We ran r2SCAN molecular dynamics on the recoil ejection of AlCl from the surface of initially clean α-Al2O3(0001) after substitution of O by 2 Cl (5.1 nm⁻²) (kick along the outward normal to the group fragment of 1 Al and 1 Cl as a whole with ligands that it shared with its neighbours, which has 2 Al-O, 2 Al-Cl and 1 Cl-Al bonds to the surface and whose Al lies 4.32 Å below the highest atom, 1.37 nm² cell at 0 K, one trajectory after a recoil of 9.972 eV) (remark: may be off, as the trajectory didn't conserve energy well) and found that its ΔE_pot(t = 172.34 fs) is 6.58 eV, its ΔE_pot(t = 583.57 fs) is 6.84 eV, its ΔE_pot(t = 643.56 fs) is 7.03 eV and its ΔE_pot(t = 709.56 fs) is 6.49 eV.
When the recoil ejection of AlCl from the surface of Cl/Al(111) at a coverage of 7.3 atoms/nm² (kick along the outward normal to the group fragment of 1 Al and 1 Cl as a whole with ligands that it shared with its neighbours, which has 8 Al-Al and 1 Cl-Al bonds to the surface and whose Al lies 5.72 Å below the highest atom, 0.83 nm² cell at 0 K, one trajectory after a recoil of 3.503 eV) is calculated with r2SCAN molecular dynamics, the ΔE_pot(t = 16.35 fs) is 0.42 eV, the ΔE_pot(t = 33.79 fs) is 0.89 eV, the ΔE_pot(t = 52.54 fs) is 1.24 eV, the ΔE_pot(t = 76.33 fs) is 1.57 eV, the ΔE_pot(t = 100.95 fs) is 1.93 eV and the ΔE_pot(t = 132.11 fs) is 2.06 eV.
We ran r2SCAN molecular dynamics on the recoil ejection of HfCl2 from the surface of monoclinic-phase HfO2 (-111), bare prior to replacing O with 2 Cl (0.8 per square nanometre) (E_kick = 17.1 eV away from the surface along its normal, on HfCl2 as a whole incl. bridging ligands, single run, 5 Hf-O and 3 Cl-Hf anchoring bonds, Hf 1.77 Å below the topmost atom, 1.31 nm² cell, 0 K) (remark: may be off, as the trajectory didn't conserve energy well) and found that its ΔE_pot(t = 15.32 fs) is 2.07 eV, its ΔE_pot(t = 31.73 fs) is 4.71 eV, its ΔE_pot(t = 49.63 fs) is 6.31 eV, its ΔE_pot(t = 70.63 fs) is 7.89 eV, its ΔE_pot(t = 94.74 fs) is 8.91 eV and its ΔE_pot(t = 125.02 fs) is 11.28 eV.
When the recoil ejection of ZnBr from the surface of Br-for-OH exchanged (6.9 nm⁻²) reconstructed amorphous InGaZnO4 with OH (kick along the outward normal to the group ZnBr as a whole with ligands that it shared with its neighbours, which has 2 Zn-O, 1 Zn-Br, 1 Br-In and 1 Br-Zn bonds to the surface and whose Zn lies 1.66 Å below the highest atom, 1.16 nm² cell at 0 K, one trajectory after a recoil of 4.775 eV) is calculated with r2SCAN molecular dynamics (remark: may be off, as the trajectory didn't conserve energy well; a learned potential made the glass), the ΔE_pot(t = 218.04 fs) is 2.72 eV, the ΔE_pot(t = 269.03 fs) is 2.78 eV, the ΔE_pot(t = 326.03 fs) is 2.98 eV, the ΔE_pot(t = 371.03 fs) is 2.97 eV, the ΔE_pot(t = 449.03 fs) is 2.79 eV and the ΔE_pot(t = 524.03 fs) is 3.46 eV.
When one impact of a neutral 5 eV H atom on a-Si3N4 with F and NH (rearranged structure) (incident along the surface normal, on a trajectory passing 1.77 Å from the H atom 0.7 Å above the top and 1.30 Å from the N atom at the top, substrate at 0 K, depth measured down from the topmost host atom, negative above it) is calculated with r2SCAN molecular dynamics (remark: one trajectory, not a mean; a learned potential made the glass), the ΔE_pot(t = 0.3 fs) is -0.02 eV, the ΔE_pot(t = 2.3 fs) is -0.02 eV, the ΔE_pot(t = 4.4 fs) is 0.06 eV, the ΔE_pot(t = 6.4 fs) is 0.45 eV, the ΔE_pot(t = 8.7 fs) is 1.42 eV and the ΔE_pot(t = 11.4 fs) is 3.06 eV.
We ran r2SCAN molecular dynamics on the recoil ejection of WH from the surface of initially bare W(110), then modified (added H: 14.2 per nm²) (kick along the outward normal to the group WH as a whole with ligands that it shared with its neighbours, which has 10 W-W, 2 W-H and 2 H-W bonds to the surface and whose W lies 1.10 Å below the highest atom, 0.85 nm² cell at 0 K, one trajectory after a recoil of 11.74 eV) and found that its ΔE_pot(t = 164.26 fs) is 9.99 eV, its ΔE_pot(t = 211.7 fs) is 10.15 eV and its ΔE_pot(t = 263.62 fs) is 10.06 eV.
We ran r2SCAN molecular dynamics on one impact of a neutral 25 eV Ar atom on single-layer WS2 (arriving at 90° to the surface plane, directed at a point 0.1 Å from the center of the broadest gap among the uppermost atoms, line of approach 1.73 and 1.87 Å from two top sulfur atoms, target at 0 K, depths beneath the host's outermost atom, negative toward the vacuum) (remark: one trajectory, not a mean) and found that its ΔE_pot(t = 308.9 fs) is 5.38 eV.
We ran r2SCAN molecular dynamics on one impact of a neutral 5 eV O atom on single-layer MoS2 (incident normally, aimed 0.1 Å from the top Mo atom, path 1.77 Å from an outermost S and 1.80 Å from another outermost S, slab at 0 K, depth is distance below the host's highest atom, negative above it) (remark: the total energy wasn't well conserved; one trajectory, not a mean) and found that its ΔE_pot(t = 1.2 fs) is -0.08 eV, its ΔE_pot(t = 9.2 fs) is -0.11 eV, its ΔE_pot(t = 17.3 fs) is 0.10 eV, its ΔE_pot(t = 25.8 fs) is 0.80 eV, its ΔE_pot(t = 35.2 fs) is 1.58 eV and its ΔE_pot(t = 50 fs) is 0.75 eV.
We ran r2SCAN molecular dynamics on one impact of a neutral 5 eV Cl atom on amorphous SiO2 (1.4 free OH nm⁻²) (incident along the normal, aimed at a point 0.1 Å from the highest Si atom, on a line that passes 1.28 Å from O at the top and 1.96 Å from H 0.1 Å above the top, slab at 0 K, depths below the host's highest atom, negative above it) (remark: the total energy wasn't well conserved; one trajectory, not a mean; a learned potential made the glass) and found that its ΔE_pot(t = 442.1 fs) is 1.31 eV.
When the recoil ejection of N from the surface of initially bare cubic TaN(100), then modified (N replaced by O: 5.2 per nm²) (kick along the outward normal to the N atom, which has 4 N-Ta bonds to the surface and lies 2.38 Å below the highest atom, 0.77 nm² cell at 0 K, one trajectory after a recoil of 11.41 eV) is calculated with r2SCAN molecular dynamics, the ΔE_pot(t = 54.76 fs) is 8.48 eV, the ΔE_pot(t = 70.9 fs) is 8.81 eV, the ΔE_pot(t = 85.61 fs) is 8.52 eV and the ΔE_pot(t = 102.33 fs) is 8.50 eV.